With DFT (r2SCAN), we obtain for Na5VO4(SO4) (P21) a ΔHf of -2.1 eV/atom.